Calculated properties

## monoclinic Al₇Ga₂P₃As₆ (Cm)
DFT (PBEsol) results
unit-cell parameter a: 6.863 Å
cell parameter along the b axis: 11.89 Å
c-axis length: 9.709 Å
density: 3.651 g/cm^3
mean nearest-neighbour distance: 2.408 Å
∠(a, c) of the conventional cell: 90.01 °

## tetragonal CaSnZnO₃ (P4mm)
DFT (LDA) results
volume per atom: 15 Å³/atom

## monoclinic Hf₂VN₃ (P2/m)
TPSS results
total magnetic moment per atom: 0.3 Bohr magnetons per atom

## triclinic ScAlB₂N₄ (P1), ordering with P1 symmetry, 67% of pairs unlike
optB86b-vdW results
CBM effective mass: 0.98 m0

## trigonal ZrSiC₂ (P3m1)
HSE06@PBE results
calculated E_g (direct): 1.407 eV

## tetragonal Na₂HgI₄ (I4̄)
DFT (PBEsol) results
CBM effective mass: 0.40 m0

## Na3As-type Na₃Sb, +3% uniaxial deformation along [11̄00]
vdW-DF-cx results
energy difference ΔE with respect to the unstrained lattice: 2.629 meV per atom
σ_uniaxial (tensile > 0): 0.942 GPa

## orthorhombic RuCo₂Si₆ (Immm)
DFT (PBEsol) results
average DOS within approximately ±0.2 eV of the Fermi level: 0.464 states/eV per atom

## Li2CO3 (C2/c)
DFT (PBE) results
mean bond length between the Li site and its 6 nearest neighbours: 2.195 Å

## trigonal Pb₃Ge₅ (P3m1)
DFT (PBE) results
average DOS within approximately ±0.2 eV of the Fermi level: 0.175 states/eV per atom

## Hg2ZnS2Se (P3m1), -2% uniaxial strain along [1-100]
PET-OMat-S (machine-learned potential) results
min. optical phonon freq. at Γ (imag. as negative): 24.42 cm⁻¹

## Pb2SeTe (P3m1)
DFT (PBE) results
CBM effective mass: 0.74 m0